We ran r2SCAN+rVV10 on an F atom (bonded to 2 W of the surface; one of 2 alike) of reacted SF4 (split into S (on W) and 4 × F (on W)) on bare W(110) surface (adsorption density 0.88 nm⁻²) (remark: other products may be lower) and found that its shortest bond length F-W (to the surface) is 2.11 Å, its longest bond length F-W (to the surface) is 2.12 Å and its height above the adsorbate-free surface's top heavy atom is 1.6 Å.